Simulation summary

When the neutral point defect As<sub>i</sub> in Ba<sub>2</sub>GaAsP (space group #59) (supercell size: 30 atoms) is calculated with WC, the D(E) averaged from about 0.4 eV below to about 0.4 eV above E<sub>F</sub> is 0.331 states/eV per atom.

When MgGa<sub>5</sub> (space group #155) is calculated with PBEsol, the D(E) averaged from about 0.4 eV below to about 0.4 eV above E<sub>F</sub> is 0.379 states/eV per atom.

When the (010) face of GeSiN<sub>2</sub>O (space group #9) (film thickness 11.3 Å) is calculated with HSE06, the calculated band-gap energy is 4.0 eV.

When the (100) face of Tl<sub>4</sub>InBr<sub>5</sub> (space group #87) (film thickness 20.7 Å) is calculated with HSE12s+SOC, the calculated E<sub>g</sub>^dir is 2.567 eV.

When the point defect In<sub>Zn</sub> in orthorhombic zinc silicon nitride (1 in every 8 substituted) is calculated with OFR2 (remark: doubtful: it includes the strain energy of another functional's geometry), the energy of substitution is 2.8 eV.

When the (100) face of RuNi<sub>4</sub>Al<sub>5</sub> (space group #12) (film thickness 5.9 Å) is calculated with HISS (remark: doubtful: it includes the strain energy of another functional's geometry), the specific surface energy is 2.1 J/m^2.

We ran HSE06 on ScCrAs2 (space group R-3m) and found that its D(E) averaged from about 0.2 eV below to about 0.2 eV above E<sub>F</sub> is 0.082 states/eV per atom, its spin polarization near the Fermi level is -24.28 % and its largest on-site spin moment is 3.173 μB.

When Y<sub>2</sub>Ni<sub>3</sub>Cu (space group #194) is calculated with r2SCAN, the enthalpy of formation is -0.3 eV per atom.

When the point defect Ge<sub>Bi</sub> in Bi<sub>6</sub>TeO<sub>12</sub> (space group #148) (16.7% Ge-doped) is calculated with r²SCAN+D3(BJ)-ATM, the net spin magnetic moment per cell is 1 μB and the largest on-site spin moment is 0.160 μB.

When the (100) face of Nb<sub>4</sub>WSi<sub>3</sub> (space group #140) (film thickness 9.9 Å) is calculated with r2SCAN, the specific surface energy is 2.7 J/m^2.

When Cr<sub>2</sub>CoB<sub>2</sub> (space group #127) is calculated with SevenNet-l3i5 (machine-learned potential), the polycrystalline shear modulus in the Voigt-Reuss-Hill approximation is 127.0 GPa, the Hill-averaged Young's modulus is 332.6 GPa, the single-crystal elastic constant C11 is 417.3 GPa, the single-crystal elastic constant C12 is 211.1 GPa, the single-crystal elastic constant C13 is 248.7 GPa and the single-crystal elastic constant C33 is 369.7 GPa.

When the (100) face of Cd<sub>2</sub>Zn<sub>3</sub>S<sub>4</sub>Se (space group #119) (film thickness 3.9 Å) is calculated with N12, the VBM depth below vacuum is 5.7 eV.

When the point defect Ag<sub>Mg</sub> in MgCd<sub>3</sub>S<sub>2</sub>Se<sub>2</sub> (space group #160) (1 in every 4 substituted) is calculated with r2SCAN (remark: doubtful: the moment doesn't fit the electron count, so bands are partly filled on this k-mesh), the net spin magnetic moment per cell is 0.556 μB and the largest on-site spin moment is 0.143 μB.

We ran HSE06 on the (10-10) face of Mg<sub>3</sub>Ir<sub>2</sub>RhIn<sub>3</sub> (space group #189) (film thickness 6.6 Å) (remark: doubtful: the k-mesh, or the interpolation on it, may be too coarse) and found that its E<sub>vac</sub> − E<sub>F</sub> is 4.1 eV.

When La<sub>12</sub>PdAuIn<sub>4</sub> (space group #189) is calculated with r2SCAN, the D(E) averaged from about 0.4 eV below to about 0.4 eV above E<sub>F</sub> is 1.177 states/eV per atom.

We ran PBEsol on SrCa<sub>2</sub>Zn<sub>8</sub>Ga (space group #166) and found that its D(E) averaged from about 0.4 eV below to about 0.4 eV above E<sub>F</sub> is 0.418 states/eV per atom, its highest zone-center phonon frequency of the computed cell is 207.6 1/cm and its mixing energy relative to SrCa<sub>2</sub>Zn<sub>9</sub> and SrCa<sub>2</sub>Ga<sub>9</sub> in the R-3m structure is -13.43 meV atom⁻¹.